Simulation summary

1. Pd3W (space group P6_3/mmc, no. 194), same cell size and shape as WRh3: DFT-r2SCAN density of states within about 0.2 eV of the Fermi level 0.781 states/eV per atom
2. Sn2Ag2LaSr (space group P-3m1, no. 164): HISS+SOC density of states within about 0.2 eV of the Fermi level 0.415 states/eV per atom
3. WNbSiC3 (space group P3m1, no. 156): DFT (LDA) density of states within about 0.2 eV of the Fermi level 0.429 states/eV per atom
4. RuTi3 (space group Immm, no. 71): DFT (LDA) density of states within about 0.2 eV of the Fermi level 1.144 states/eV per atom, mean Fermi velocity 2.631 10⁵ m/s
5. ZnPt2Ba2 (space group Immm, no. 71): WC density of states within about 0.2 eV of the Fermi level 0.591 states/eV per atom
6. AlCdF6 (space group R-3m, no. 166), same cell size and shape as CdTlF6: r2SCAN+SOC density of states within about 0.2 eV of the Fermi level 1.773 states/eV per atom
7. SrRhSi (space group P4/nmm): HISS+SOC density of states within about 0.2 eV of the Fermi level 0.400 states/eV per atom
8. In2Pt2Ba (space group I4/mmm, no. 139), pressure: 3 GPa: DFT-r2SCAN density of states within about 0.2 eV of the Fermi level 0.548 states/eV per atom